Calculated properties

According to DFT (r2SCAN), Cr3Mn4Se8 [No. 166] has an unscreened plasma frequency of 1.86 eV, an rms Fermi velocity ⟨v_F²⟩^(1/2) of 2.92 ×10⁵ m/s, a resistivity–mean free path product (ρλ) of 43.8 ×10⁻¹⁶ Ω m², a minimum unscreened plasma frequency of 1.83 eV, a maximum Drude plasma frequency of 1.88 eV and a product of resistivity and electron mean free path along the most favourable axis of 43.6 ×10⁻¹⁶ Ω m².
According to r²SCAN+rVV10, Ca2RuGa [R3m] has an unscreened plasma frequency of 3.56 eV, an rms Fermi velocity ⟨v_F²⟩^(1/2) of 4.40 ×10⁵ m/s, a resistivity–mean free path product (ρλ) of 19.7 ×10⁻¹⁶ Ω m², a minimum unscreened plasma frequency of 2.91 eV, a maximum Drude plasma frequency of 3.85 eV and a product of resistivity and electron mean free path along the most favourable axis of 17.8 ×10⁻¹⁶ Ω m².
At the DFT (r2SCAN) level, InPt2Mg [No. 123] shows an unscreened plasma frequency of 7.24 eV, an rms Fermi velocity ⟨v_F²⟩^(1/2) of 12.2 ×10⁵ m/s, a resistivity–mean free path product (ρλ) of 12.1 ×10⁻¹⁶ Ω m², a minimum unscreened plasma frequency of 6.11 eV, a maximum Drude plasma frequency of 9.09 eV and a product of resistivity and electron mean free path along the most favourable axis of 7.60 ×10⁻¹⁶ Ω m².
At the DFT (r2SCAN) level, CdPt5Ge [No. 123] shows an unscreened plasma frequency of 5.34 eV, an rms Fermi velocity ⟨v_F²⟩^(1/2) of 5.25 ×10⁵ m/s, a resistivity–mean free path product (ρλ) of 10.4 ×10⁻¹⁶ Ω m², a minimum unscreened plasma frequency of 5.01 eV, a maximum Drude plasma frequency of 5.50 eV and a product of resistivity and electron mean free path along the most favourable axis of 10.3 ×10⁻¹⁶ Ω m².
According to DFT (r2SCAN), Sc4SbTe2Se [No. 10] has an unscreened plasma frequency of 3.19 eV, an rms Fermi velocity ⟨v_F²⟩^(1/2) of 4.09 ×10⁵ m/s, a resistivity–mean free path product (ρλ) of 21.0 ×10⁻¹⁶ Ω m², a minimum unscreened plasma frequency of 2.69 eV, a maximum Drude plasma frequency of 3.57 eV and a product of resistivity and electron mean free path along the most favourable axis of 17.2 ×10⁻¹⁶ Ω m².
According to DFT (r2SCAN), Mo5V [No. 65] has an unscreened plasma frequency of 7.44 eV, an rms Fermi velocity ⟨v_F²⟩^(1/2) of 8.21 ×10⁵ m/s, a resistivity–mean free path product (ρλ) of 7.70 ×10⁻¹⁶ Ω m², a minimum unscreened plasma frequency of 7.25 eV, a maximum Drude plasma frequency of 7.59 eV and a product of resistivity and electron mean free path along the most favourable axis of 7.24 ×10⁻¹⁶ Ω m².
At the DFT (r2SCAN) level, AlCuSc [No. 74] shows an unscreened plasma frequency of 4.26 eV, an rms Fermi velocity ⟨v_F²⟩^(1/2) of 3.76 ×10⁵ m/s, a resistivity–mean free path product (ρλ) of 11.5 ×10⁻¹⁶ Ω m², a minimum unscreened plasma frequency of 4.05 eV, a maximum Drude plasma frequency of 4.61 eV and a product of resistivity and electron mean free path along the most favourable axis of 10.6 ×10⁻¹⁶ Ω m².
According to DFT (r2SCAN), Pt2ZrAl [Pnma] has an unscreened plasma frequency of 1.91 eV, an rms Fermi velocity ⟨v_F²⟩^(1/2) of 2.67 ×10⁵ m/s, a resistivity–mean free path product (ρλ) of 39.2 ×10⁻¹⁶ Ω m², a minimum unscreened plasma frequency of 1.70 eV, a maximum Drude plasma frequency of 2.05 eV and a product of resistivity and electron mean free path along the most favourable axis of 35.9 ×10⁻¹⁶ Ω m².